one Au atom on unsupported monolayer h-BN with a hole formed by removing one N and its three neighbours, its 6 rim atoms replaced with O, initial adsorption site, periodic layer of 68 atoms per supercell by r2SCAN+rVV10 => HOMO energy referenced to vacuum at the atom-bearing face -4.94 eV, LUMO energy referenced to vacuum at the atom-bearing face -3.68 eV
Mo(NH)F₂* + H* → Mo(NH)F* + HF* on the Mo/N-terminated β-Mo₂N(001) surface by harmonic transition-state theory on optB88-vdW//rev-vdW-DF2 (remark: the same calculation in rev-vdW-DF2 missed its lab check on barriers) => log10 of the site-normalized forward rate constant in s⁻¹ at unit coverages, 200 °C -2.6, log10 of the site-normalized forward rate constant in s⁻¹ at unit coverages, 300 °C 0.2, log10 of the site-normalized forward rate constant in s⁻¹ at unit coverages, 400 °C 2.2, log₁₀(k_−1/s⁻¹), reverse step, per site with θ = 1 for each reacting adsorbate, T = 300 °C 11.8
amorphous SiO2 with 4.1 OH per nm², etch step (*O)2SiF2 + HF(g) + iPrOH(g) → (*O)SiF3 + *OH + CH3(CH(CH3)(OH))(g) (HF breaking the Si-O back bond, with iPrOH as the proton's relay; once the site has reacted with 1 HF), at the Si that starts bonded to F at 1.57, F at 1.58, O at 1.60 and O at 1.61 Å, whose 1.61 Å bond breaks, 1.45 nm² cell by HSE06-D3(BJ)//r2SCAN+rVV10 (remark: r2SCAN+rVV10 missed its lab check on barriers; one patch of a glass that a learned potential made; one site of one small amorphous model; the surface is metastable, as it has a lower form) => activation energy E_a with respect to the adsorbed reactant state 0.56 eV, E(TS) − E(separated reactants) -0.94 eV, reverse barrier height measured from the adsorbed product state 0.31 eV, effective barrier (largest energy rise from an earlier to a later state along the pathway, including desorption) 0.95 eV
Si(100)-(2×1), with one H on each dimer atom, etch step (*Si)2SiF2 + HF(g) + NH3(g) → (*Si)SiF3 + *SiH + NH3(g) (HF breaking the Si-Si back bond, with NH3 as the proton's relay; once the site has reacted with 1 HF), 1.18 nm² cell by transition-state theory on ωB97M-V//r2SCAN+rVV10 with a CCSD(T) cluster correction (remark: r2SCAN+rVV10 missed its lab check on barriers) => log10 of the surface reaction rate constant in s⁻¹ at 25 °C, from the adsorbed state 1.3, log10 of the surface reaction rate constant in s⁻¹ at 250 °C, from the adsorbed state 5.8, log10 of the surface reaction rate constant in s⁻¹ at 600 °C, from the adsorbed state 8.2